{"formula": "otherwise H-covered Si(001)-2×1 with rebonded SB steps", "case": "reaction SiH2Cl2(g) → SiH2Cl* + Cl* (dissociative adsorption) at two neighbouring rebonded atoms at a step's foot (bare Si and bare Si), 4.73 nm² cell", "xc": "HSE06-D3(BJ)//r2SCAN+rVV10", "remark": "r2SCAN+rVV10 missed its lab check on barriers; a lower path may exist", "Ea (relative to the adsorbed state) [eV]": 0.08, "transition-state energy relative to the separated reactants [eV]": -0.43, "reverse activation barrier Ea(rev) [eV]": 2.32, "maximum uphill energy along the reaction pathway, from any state to any later one [eV]": 0.08}
{"formula": "amorphous SiO2 with 4.1 OH/nm²", "case": "reaction O-H* + O-Fe(iPr-amd)* → (O)2Fe* + HiPr-amd (later ligand exchange; following O-H* + Fe(iPr-amd)2 → O-Fe(iPr-amd)* + HiPr-amd; the grafted Fe is bonded to one O of the surface; iPr-amd = N,N'-diisopropylacetamidinato), 1.45 nm² supercell", "xc": "HSE06-D3(BJ)//r2SCAN+rVV10", "remark": "r2SCAN+rVV10 missed its lab check on barriers; a lower path may exist; may be largely strain; one patch of a glass that a learned potential made", "ΔE‡ [eV]": 0.15, "reverse barrier from the adsorbed products [eV]": 1.05, "overall energy barrier including desorption (largest rise from any state to a later one) [eV]": 2.33}
{"formula": "H-passivated Ge(111)", "case": "reaction Ga(CH3)3(g) + H* → Ga(CH3)2* + CH4(g) (exchange with a surface group; the two bonds swap partners) at a surface Ge atom, 1.25 nm² supercell", "xc": "r2SCAN+rVV10", "remark": "not checked against measurements", "Ea (relative to the adsorbed state) [eV]": 0.93, "transition-state energy relative to the separated reactants [eV]": 0.52, "reverse barrier from the adsorbed products [eV]": 1.80, "overall energy barrier including desorption (largest rise from any state to a later one) [eV]": 0.93}